Formula & Symmetry & System & Functional & Remark & Result \\
\hline
ordered Hf$_{0.5}$Zr$_{0.5}$O$_{2}$ & Pc, monoclinic & substitutional carbon impurity at the oxygen site adjacent to a substitutional titanium impurity at the hafnium site (C$_{O}$–Ti$_{Hf}$), polar orthorhombic phase, Hf and Zr in alternate (001) planes, charge +1, spin 1/2, on the O site with 2 Hf and 1 Zr at a mean 2.11 Å, about C1 symmetry, nucleus: Zr with 6 O at 2.03 to 2.28 Å and 1 C at 2.59 Å, 2.59 Å from the atom with the most spin & PBEsol on HSE06 geometries & hardly checked against measurements for such a metal; this charge is never the stable one; the isotropic part lacks core polarization & ⁹¹Zr dipolar hyperfine term T (A∥ = a$_{iso}$ + 2T) -9.22 MHz \\
baddeleyite-type HfO$_{2}$ & - & substitutional silicon impurity at the hafnium site adjacent to a substitutional tantalum impurity at the hafnium site (Si$_{Hf}$–Ta$_{Hf}$), charge -1, atom: Si with 3 O at 1.75 to 1.81 Å, part of the defect & PBEsol ΔSCF on r2SCAN geometries & such values missed their lab check; the frozen core may make Si's shifts 10 to 20% too large & Si 2p BE shift referenced to the silicon-on-hafnium defect with charge 0 -2.87 eV \\
lone B adatom on the bare (010) face of NiSi (space group No. 62 in the Pnma setting, b shortest) & - & - & transition-state theory on r2SCAN+rVV10 & this method missed its lab check on barriers; a lower route may have been missed; it lies within the top layers, so is no ordinary adatom; probably depends on the cell's size; the thin slab distorts; the surface is metastable, as it has a lower form & surface-diffusion hop rate per path, lowest-barrier direction, 25 °C 0.0039 s⁻¹; surface-diffusion hop rate per path, lowest-barrier direction, 100 °C 5.0 s⁻¹; surface-diffusion hop rate per path, lowest-barrier direction, 250 °C 17000 s⁻¹; surface-diffusion hop rate per path, lowest-barrier direction, 400 °C 1.6e+06 s⁻¹ \\
MeOH adsorbed on bare 4H-SiC(11-20) & - & coverage 0.93 per nm², reacted: split into CH3O (on Si) and H (on C), 1 O-H bond opened & rev-vdW-DF2//r2SCAN+rVV10 & the same calculation in r2SCAN+rVV10 missed its lab check; other products may be lower & reactive adsorption energy from the gas (negative if exothermic) -3.29 eV \\